DFT (r2SCAN) predicts that ordered Cd0.5Zn0.5Se [I-42d] has a lattice parameter a of 5.925 Å and a unit-cell parameter c of 11.66 Å.